Computed values

* CaYB12 [Fm-3m, no. 225]: r2SCAN wavelength of the dip in reflectivity 740 nm, R at the reflectance dip 5 %
* Ba3WO5Br2 [Cmcm, no. 63]: r2SCAN shifted to the HSE06 gap RI (long-wavelength limit) 1.87, high-frequency relative permittivity 3.51, real part of the complex refractive index at 589 nm 1.91, Δn(λ → ∞) 0.031, birefringence at 589 nm 0.036, constringence 38
* Na6O(PO4)Cl [F-43m, no. 216]: r2SCAN CBM effective mass 0.48 mₑ
* RuTa3S6 [P6322, no. 182]: r2SCAN K0 121 GPa
* LuPu2O4 [Fd-3m, no. 227]: r2SCAN+U local magnetic moment on O -0.03 Bohr magnetons
* Ba3Cu3Sc4O12 [I4/mcm, no. 140]: r2SCAN net magnetization 0.14 μB per atom
* La2Ni3PdP4 [P-4m2, no. 115]: r2SCAN imaginary part of the dielectric constant due to interband transitions at 0.5 eV 44, imaginary part of the dielectric constant due to interband transitions at 0.75 eV 46, imaginary part of the dielectric constant due to interband transitions at 1 eV 31, imaginary part of the dielectric constant due to interband transitions at 1.25 eV 15, imaginary part of the dielectric constant due to interband transitions at 1.5 eV 18, imaginary part of the dielectric constant due to interband transitions at 2 eV 15
* Ba4SnSb4 [P42/nmc, no. 137]: r2SCAN+rVV10 CBM effective mass 0.62 mₑ
* ZrTi3V8 [Cm]: r2SCAN avg. Bader vol. (Zr) 16.0 Å³, avg. Bader vol. (Ti) 12.3 Å³, avg. Bader vol. (V) 16.7 Å³
* Hf4TiN4 [I4/m]: r2SCAN size of the spin moment per titanium atom with spin-orbit interaction included 0.20 Bohr magnetons, total spin moment M_spin with spin–orbit coupling (SOC) 0.47 μB per formula unit
* Zr11VO24 [Pmm2]: r2SCAN+U μ_0M_s 0.029 T
* Cu4Au4Sn [I4/m, no. 87]: r2SCAN unscreened Drude plasma energy 6.54 eV, lowest unscreened intraband plasma energy over electric-field directions 6.07 eV, −ε1/ε2 at 633 nm 0.99, absorptance averaged over the solar spectrum in the opaque limit 25 %, fraction of daylight transmitted by a 10-nm-thick film 30 %, spectral width of the hyperbolic regime 0.00 eV
* In3PS3 [Pmn21]: r2SCAN+rVV10 K0 33 GPa
* pyrochlore Tb2Sn2O7: r2SCAN CBM effective mass 0.36 mₑ
* CaW2Si2C [P4/mmm, no. 123]: r2SCAN ρλ product along the least favorable axis 31.2 ×10⁻¹⁶ Ω m²
* SrLaPt2 [P21/m, no. 11]: r2SCAN Fermi-level density of states 0.48 per eV per atom
* VOCl3 [Pnma]: r2SCAN+rVV10 elastic tensor component C44 1.1 GPa, elastic tensor component C55 8.7 GPa, elastic tensor component C66 8.4 GPa
* KSnH [P21/m, no. 11]: r2SCAN+rVV10 in-plane effective electron mass m*e,∥ 0.15 mₑ, m*_DOS (electrons) 0.36 mₑ, conduction band effective density of states Nc at 300 K 5.4e+18 cm^-3, gap to the next-higher conduction band 1.17 eV, effective mass of holes 0.63 mₑ, hole effective mass parallel to the layers 2.3 mₑ
* C19H12O2S2 [C2/c]: r2SCAN+rVV10 formation energy from the elements -0.06 eV per atom
* Na3ScTi2Se6 [C2/m, no. 12]: r2SCAN maximum sphere-projected spin moment 0.83 Bohr magnetons
* Ca2FeVO6 [P21/c, no. 14]: r2SCAN+U shifted to the HSE06 gap calculated onset–gap separation (E_onset − E_gap) 0.17 eV, direct absorption edge (α = 10 μm⁻¹) 2.87 eV, direct-transition absorption coefficient α(589 nm) 0.00 per μm, ideal solar cell efficiency for a 0.5 μm thick absorber with direct absorption only 8.1 %
* Mg2Ir2Zn [P4/mbm, no. 127]: r2SCAN imaginary part of the dielectric constant due to interband transitions at 0.5 eV 4.2, imaginary part of the dielectric constant due to interband transitions at 0.75 eV 2.3, imaginary part of the dielectric constant due to interband transitions at 1 eV 5.5, imaginary part of the dielectric constant due to interband transitions at 1.25 eV 12, imaginary part of the dielectric constant due to interband transitions at 1.5 eV 23, imaginary part of the dielectric constant due to interband transitions at 2 eV 29
* Mg3Cr3O8 [R-3m]: r2SCAN+U ρλ product along the least favorable axis 221 ×10⁻¹⁶ Ω m², transport spin polarisation 100 %
* pyrochlore Sc2Si2O7 [Fd-3m, no. 227]: r2SCAN ΔE(VB1–VB2) 0.00 eV